Ni2Ge3O8 (R-3m), temperature: 300; Boltzmann equation in r2SCAN+U (remark: without scattering by spins); κ<sub>l</sub>,avg at T = 300 K from r²SCAN+U 14.6 W m⁻¹ K⁻¹; smallest principal value of the lattice thermal conductivity tensor at 300 K from the Boltzmann transport equation with r²SCAN+U 7.97 W m⁻¹ K⁻¹; lattice thermal conductivity anisotropy κ<sub>max</sub>/κ<sub>min</sub> at 300 K (r2SCAN+U, BTE) 2.24
Tl<sub>4</sub>TiSnO<sub>6</sub> (Pmn2<sub>1</sub>, #31), temperature: 300; Boltzmann equation in r2SCAN+U; κ<sub>l</sub>,avg at T = 300 K from r²SCAN+U 0.87 W m⁻¹ K⁻¹; smallest principal value of the lattice thermal conductivity tensor at 300 K from the Boltzmann transport equation with r²SCAN+U 0.57 W m⁻¹ K⁻¹; lattice thermal conductivity anisotropy κ<sub>max</sub>/κ<sub>min</sub> at 300 K (r2SCAN+U, BTE) 2.30; r2SCAN+U BTE mode-averaged phonon linewidth normalized by frequency at 300 K 6.20 %; coherence fraction κ<sub>C</sub>/κ<sub>L</sub> at 300 K (r2SCAN+U, BTE) 27.69 %
MgNiO<sub>2</sub> (R-3m, #166), temperature: 300; Boltzmann equation in r2SCAN+U (remark: without scattering by spins); κ<sub>l</sub>,avg at T = 300 K from r²SCAN+U 25.8 W m⁻¹ K⁻¹; smallest principal value of the lattice thermal conductivity tensor at 300 K from the Boltzmann transport equation with r²SCAN+U 22.68 W m⁻¹ K⁻¹; lattice thermal conductivity anisotropy κ<sub>max</sub>/κ<sub>min</sub> at 300 K (r2SCAN+U, BTE) 1.21
layered LiCrO<sub>2</sub>, temperature: 300; Boltzmann equation in r2SCAN+U (remark: without scattering by spins); κ<sub>l</sub>,avg at T = 300 K from r²SCAN+U 15.2 W m⁻¹ K⁻¹; smallest principal value of the lattice thermal conductivity tensor at 300 K from the Boltzmann transport equation with r²SCAN+U 5.29 W m⁻¹ K⁻¹; lattice thermal conductivity anisotropy κ<sub>max</sub>/κ<sub>min</sub> at 300 K (r2SCAN+U, BTE) 3.80